When the reaction O(surface) + 2 HBr(g) → 2 Br(surface) + H2O(g) on initially clean rutile SnO2(110) with 1.6 O atoms per nm² each replaced by 2 Br atoms (1.29 nm² cell) is calculated with RPBE//r2SCAN+rVV10 (remark: not checked against measurements; sensitive to the slab's thickness), the mean ΔE_rxn from zero up to this coverage is -1.54 eV and the mean reaction energy between 0.8 nm⁻² and this coverage is -1.55 eV.
We ran r2SCAN+rVV10 on the reaction HCl(g) → HCl(surface, split or whole) on 4H-SiC(0001), with one H on each top Si atom, after adsorbing 6.1 HCl per nm² (0.98 nm² cell) (remark: this method missed its lab check on metals; a rebuilt layer, which a real surface needn't reach; on the hexagonally stacked one of this polytype's two terraces) and found that its mean ΔE_rxn from zero up to this coverage is -0.66 eV and its mean reaction energy between 4.1 nm⁻² and this coverage is -0.60 eV.
We ran rev-vdW-DF2//r2SCAN+rVV10 on the reaction Cl(g) → Cl(surface) on Cl/Rh(100) with 13.9 Cl atoms nm⁻² adsorbed on the originally clean surface (1.15 nm² cell) (remark: r2SCAN+rVV10 missed its lab check; a rebuilt layer, which a real surface needn't reach; r2SCAN+rVV10's magnetism here may be an artefact) and found that its mean ΔE_rxn from zero up to this coverage is -2.85 eV.
When the reaction H(surface) + HF(g) → F(surface) + H2(g) on Ge(111):H (one H per top Ge atom) after 0.8 nm⁻² of the H is displaced by F (1.25 nm² cell) is calculated with rev-vdW-DF2//r2SCAN+rVV10 (remark: r2SCAN+rVV10 missed its lab check on metals), the mean ΔE_rxn from zero up to this coverage is -0.43 eV.
We ran RPBE//r2SCAN+rVV10 on the reaction HCl(g) → Cl(surface) + 1/2 H2(g) on rearranged form of bare β-Si3N4(0001), after adsorbing 12.0 Cl per nm² (1.50 nm² cell) (remark: not checked against measurements; a rebuilt layer, which a real surface needn't reach; its edge-sharing tetrahedra may be unusually reactive) and found that its mean ΔE_rxn from zero up to this coverage is -0.29 eV.
When the reaction H2S(g) → S(surface) + H2(g) on initially bare Au(100), after adsorbing 3.0 S per nm² (1.34 nm² cell) is calculated with r2SCAN+rVV10 (remark: this method missed its lab check), the mean ΔE_rxn from zero up to this coverage is -0.72 eV.
We ran HSE06//r2SCAN+rVV10 on the reaction 1/2 F2(g) → F(surface) on Si(111) slab with F surface coverage of 1.3 atoms per square nanometre, built from the bare (2×2) surface with adatoms and rest atoms (1.53 nm² cell) (remark: r2SCAN+rVV10 missed its lab check on metals) and found that its mean ΔE_rxn from zero up to this coverage is -4.77 eV.
We ran r2SCAN+rVV10 on the reaction HF(g) → HF(surface, split or whole) on initially bare tetragonal SrTiO3(001), SrO-ended, after adsorbing 2.5 HF per nm² (1.21 nm² cell) (remark: not checked against measurements) and found that its mean ΔE_rxn from zero up to this coverage is -2.23 eV and its mean reaction energy between 0.8 nm⁻² and this coverage is -2.19 eV.
We ran RPBE//r2SCAN+rVV10 on the reaction OH(surface) + HBr(g) → Br(surface) + H2O(g) on GaN(10-10) whose top Ga and N atoms carry one OH and one H respectively, after Br has displaced 2.0 OH per nm² (0.99 nm² cell) (remark: not checked against measurements) and found that its mean ΔE_rxn from zero up to this coverage is -0.50 eV and its mean reaction energy between 1.0 nm⁻² and this coverage is -0.46 eV.
When the reaction H(surface) + 1/2 F2(g) → F(surface) + 1/2 H2(g) on diamond(100)-(2×1), with one H on each dimer atom, after replacing 4.0 H per nm² by F (1.01 nm² cell) is calculated with RPBE//r2SCAN+rVV10 (remark: r2SCAN+rVV10 missed its lab check on metals), the mean ΔE_rxn from zero up to this coverage is -1.85 eV.
When the reaction S(g) → S(surface) on TiN (100) surface, bare before adsorption, with 2.8 × 10¹⁴ S atoms/cm² adsorbed (0.71 nm² cell) is calculated with rev-vdW-DF2//r2SCAN+rVV10 (remark: not checked against measurements; a rebuilt layer, which a real surface needn't reach), the mean ΔE_rxn from zero up to this coverage is -3.80 eV.
We ran rev-vdW-DF2//r2SCAN+rVV10 on the reaction S(g) → S(surface) on S/NiSi(010) (coverage 14.2 atoms nm⁻², clean starting surface, Pnma cell with b shortest) (1.13 nm² cell) (remark: not checked against measurements; a rebuilt layer, which a real surface needn't reach; the starting surface has a lower form) and found that its mean ΔE_rxn from zero up to this coverage is -4.30 eV.